amorphous InGaZnO4 with 6.9 OH per nm², band of the antisymmetric C-H stretch of CH2 bonded to C and O (3 modes per cell) at the reacting site after the step O-H* + Si(OEt)4 → O-Si(OEt)3* + EtOH, 1.2 nm² cell | PBEsol (remark: such values missed their lab check in r2SCAN+rVV10; one small patch, and a learned potential made the glass; the product may have lower forms) | intensity-weighted mean harmonic frequency: 2976 cm^-1